DFT results

Formula & Space group & Functional & Result \\
\hline
NbPdP8 & P-1 & DFT (r2SCAN) & volume 19.4 Å³/atom \\
trigonal Ni$_{2}$Fe$_{2}$Tc$_{2}$O$_{9}$ & P-3c1 & r2SCAN+U & formation energy -1.57 eV/atom \\
BeCoF6 & R-3 & r2SCAN+U & magnetic moment 0.00 μB/atom \\
La2GeI2 & Pmc21 & hybrid DFT (HSE06) & theoretical band gap 0.00 eV \\
GdI2Br & C2/m & r2SCAN+rVV10 & density 4.93 g/cm³; energy above competing phases 18 meV/atom; cohesive energy 3.92 eV/atom \\
monoclinic TiSnO$_{4}$ & P2/c & DFT (r2SCAN) & density 5.79 g/cm³; cohesive energy 5.80 eV/atom \\
MgVSi2O6 & R3 & r2SCAN+U & magnetic moment 0.00 μB/atom \\
orthorhombic NbSb & Cmcm & DFT (r2SCAN) & largest atomic moment 1.02 μB; magnetisation 0.00 T; size of the spin polarisation at Fermi level 0.0 %; lead of parallel spins over the best other order -87 meV per magnetic atom \\